crystal & symmetry & case & theory & remark & result \\
\hline
HfPbSe$_3$Te & P3m1 & biaxial ε$_∥$ = +0.8%, (0001) plane & HSE06+D3(BJ) & - & calculated electronic band gap 0.0 eV \\
Ca4BiTe2Br & I4/mmm & - & PBEsol0 & - & calculated electronic band gap 2.3 eV \\
Ti2PdNiZn2In2 & P-4m2 & - & hybrid DFT (HSE06) & - & formation energy -0.3 eV/atom \\
full-Heusler HfNi2Sn & Fm-3m & - & DFT-LDA & - & mean density of states in a window of roughly ±0.2 eV centred on E$_F$ 0.532 states/eV per atom; avg. Fermi velocity v$_F$ 4.009 10⁵ m/s \\
SrPb$_2$Bi & P4/mmm & biaxial ε$_∥$ = -1.6%, (110) plane & OFR2 & - & calculated electronic band gap 0.0 eV \\
BeCN$_2$ & I-42d & under 6 GPa & GW (G₀W₀@PBEsol) & - & calculated E$_g$^dir 6.635 eV \\
Sr$_2$Cu$_2$InSi & P4mm & - & r2SCAN+SOC & - & formation energy -0.3 eV/atom \\
Ti$_3$Pd$_5$ & P4/mmm & biaxially strained by +3% in the (001) plane, cell otherwise fixed & MEAM (force field) & - & frequency of the lowest Γ-point optical mode (negative values denote imaginary frequencies) 72.91 1/cm \\
double perovskite Ba$_2$ScNbO$_6$ & - & - & SCAN+rVV10 & - & calculated E$_g$^dir 3.227 eV \\
BaCu4As2 & Cmmm & -1.2% biaxial strain in the (100) plane & DFT (r2SCAN) & - & calculated electronic band gap 0.0 eV \\
MgCd$_3$Se$_4$ & R3m & - & DFT (r2SCAN) & - & calculated electronic band gap 1.4 eV \\
Ta$_2$Mn$_2$IrRh$_3$ & Fmmm & - & hybrid DFT (HSE06) & doubtful: it relaxed to a cell whose proportions differ from the given one's by over 8% & cell volume per atom 15 A^3/atom \\